First-principles data

| Crystal | System | Method | Remark | Shortest Ru-Ru bond distance [Å] | Longest Ru-Ru bond distance [Å] | Ru(surface)-C(adsorbate) bond distance [Å] |
|---|---|---|---|---|---|---|
| adsorbate-free Ru (0001) facet | surface Ru atom (bonded to 9 Ru, and to C of the adsorbate; level with the adsorbate-free surface's top heavy atom; one of 3 alike) beside the adsorbed product of the step OMe* → O* + CH3* (earlier: OMe is adsorbed alone), adsorbed at a surface density of 0.99 × 10¹⁴ per cm² | r2SCAN+rVV10 | the product may have lower forms | 2.59 | 2.75 | 2.28 |